According to DFT-r2SCAN, tetragonal caesium perrhenate in I41/a, No. 88 has a K0 of 19 GPa.
According to strained cells' stresses (r2SCAN+rVV10), SrZrSe3 in Pnma has a longitudinal (P-wave) modulus fed into AMSET of 92 GPa.
According to DFT-r2SCAN, B1 terbium monotelluride has a width of the photon-energy range with indefinite permittivity of 0.00 eV, a CIELAB chroma C*ab of 39, a L* colour parameter of 61, an a* (redness/greenness) of 13, a yellowness (b*) of 37 and a lowest of the three principal plasma energies of 5.97 eV.
According to r2SCAN+rVV10, Li1 Te6 Zr3 in P-3m1, No. 164 has a total magnetic moment per atom of 0.00 Bohr magnetons per atom.